DFT-r2SCAN predicts that an In atom (with a share of the trapped electrons; neighbours O at 2.14, 2.18, 2.22 and 2.47 Å; nearest metal In at 2.93 Å; 1.75 Å from the defect) at an O vacancy (charge 0; the missing O was bonded to 2 In and 1 Zn; nearest metals In at 1.6 Å, In at 1.7 Å, Zn at 2.2 Å, Ga at 3.2 Å and Zn at 3.3 Å) in low-density a-InGaZnO₄ (ρ = 5.24 g/cm³) (remark: such values missed their lab check, which had only other elements; a learned potential made the glass) has a quadrupole coupling C_Q of ¹¹⁵In of -184 MHz and a field-gradient asymmetry η of 0.83.